Computed values

Q: What does rev-vdW-DF2 give for V2NbS5Se [P3m1, No. 156]?
A: The formation energy is -1.0 eV/atom.

Task: estimate the DFT-PBEsol result for SnAg2SrS3Se [P1, No. 1].
Answer: reflectance at 589 nm 29.70 %, refractive index at 589 nm 3.277, extinction coefficient at 589 nm 0.593, refractive index at 193 nm 1.855 and extinction coefficient at 193 nm 1.992

Task: estimate the r2SCAN+D3(BJ)-ATM result for CdZnSr4Si4O2S12 [P-4, No. 81].
Answer: hole mass (harmonic mean over directions) 1.255 m_e

Q: What does DFT-r2SCAN give for Ga2Al4P3As3 [Pm] (-1.5% biaxial strain in the (001) plane, other dimensions held)?
A: The mean distance to the nearest neighbour is 2.366 Å, the shortest distance from Al to its first shell of neighbours is 2.345 Å and the longest distance from Al to its first shell of neighbours is 2.439 Å.

Q: What does DFT-HSE06 give for pyrochlore Bi2Sn2O7 [Fd-3m]?
A: The theoretical smallest direct gap is 4.224 eV and the median energy of the optical transitions is 7.427 eV.

Task: estimate the rVV10 result for C4H12Br4FeP [F-43m, No. 216].
Answer: formation energy -0.4 eV/atom

Task: estimate the DFT-r2SCAN result for Ga2TiZr5C2 [Amm2, No. 38].
Answer: formation energy -0.8 eV/atom

Q: What does r2SCAN+D4 give for C16H4Br4N4 [P-1, No. 2] (+1.2% biaxial strain in the (100) plane) (remark: doubtful)?
A: The hole mass (harmonic mean over directions) is 1.208 m_e.

Q: What does DFT-r2SCAN give for Al4NAs3 [Amm2, No. 38]?
A: The density is 3.757 g/cm³, the mean distance to the nearest neighbour is 2.188 Å, the lattice constant a is 3.782 Å, the lattice constant b is 7.602 Å, the lattice constant c is 10.66 Å and the mean distance from the N site to its 4 nearest neighbours is 2.075 Å.

Task: estimate the DFT-PBEsol result for Au8Fe3 [C2/m, No. 12] (spins alternating (010) planes).
Answer: volume 16 Å³/atom

Q: What does PET-OMat-S (machine-learned potential) give for SnPtU [P-62m, No. 189]?
A: The formation energy is -0.5 eV/atom.

Q: What does HSE06+D3(BJ) give for ZrTa2S2Se4 [P3m1, No. 156]?
A: The theoretical band gap is 0.0 eV.

Q: What does PET-OMat-S (machine-learned potential) give for gamma-Nb4N3 [I4/mmm, No. 139] (-0.75% uniaxial strain along [110])?
A: The volume is 12 Å³/atom.

Task: estimate the rVV10 result for C30H20OS [P-1].
Answer: formation energy -0.1 eV/atom

Task: estimate the DFT-PBEsol result for PtSrTeO6 [P312, No. 149].
Answer: lowest optical phonon at the zone centre (negative if imaginary) 124.9 cm⁻¹

Q: What does DFT-r2SCAN give for Al3GaN2P2 [P3m1, No. 156] (+1.5% biaxial strain in the (11-20) plane)?
A: The strain normal to the (11-20) plane is -0.961 %.

Q: What does MACE-MPA-0 (machine-learned potential) give for CuW4MoTa6 [Imm2, No. 44] (remark: without LO-TO splitting)?
A: The highest zone-center phonon frequency is 214 cm-1.

Task: estimate the DFT-PBEsol result for Al3Mn2RhHf3 [P-62m, No. 189].
Answer: net magnetic moment 0.3 μB/atom

Task: estimate the DD-r2SCANH result for C4H10Se [P2_1, No. 4] (at 3 GPa).
Answer: theoretical band gap 5.8 eV

Task: estimate the DFT-PBEsol result for Li4RhO4 [I4/m].
Answer: bulk modulus 62 GPa

Q: What does DFT-r2SCAN give for Mn4MgSe2Te3 [I-4m2, No. 119] (no spin)?
A: The volume is 23 Å³/atom.

Q: What does DFT-HSE06 give for HgPb2SeTe2 [I4/mmm, No. 139]?
A: The theoretical band gap is 0.0 eV.

Task: estimate the DFT-HSE06 result for Ac2S2Te [P-3m1, No. 164].
Answer: theoretical smallest direct gap 3.365 eV

Q: What does PET-OMat-S (machine-learned potential) give for NbLi3S3Se [R3m, No. 160]?
A: The bulk modulus is 11 GPa.

Q: What does DFT-PBEsol give for Ni3Co3GeSi5 [Pmm2, No. 25]?
A: The net magnetic moment is 0.1 μB/atom.

Q: What does SOGGA give for Al2NAs [R-3m, No. 166]?
A: The density of states within about 0.2 eV of the Fermi level is 0.310 states/eV per atom.

Q: What does EAM (force field) give for Ta5Ti2 [I4/mmm, No. 139]?
A: The volume is 18 Å³/atom.

Q: What does DFT-r2SCAN give for ZnCu2Rh2 [R-3m, No. 166]?
A: The theoretical band gap is 0.0 eV.

Q: What does SOGGA give for SnU [R-3m, No. 166]?
A: The lowest optical phonon at the zone centre (negative if imaginary) is 64.68 cm⁻¹.

Task: estimate the DFT-PBEsol result for Ti3Nb2Si4 [P2_1/c, No. 14].
Answer: formation energy -0.9 eV/atom

Q: What does DFT (LDA) give for Zn2Hg2MgS5 [C222_1, No. 20]?
A: The hole mass (harmonic mean over directions) is 0.321 m_e.

Q: What does DFT-r2SCAN give for HgBe4Te5 [I-4m2, No. 119]?
A: The density is 5.815 g/cm³, the mean distance to the nearest neighbour is 2.500 Å, the lattice constant a is 4.099 Å, the lattice constant c is 29.73 Å and the mean distance from the Hg site to its 4 nearest neighbours is 2.798 Å.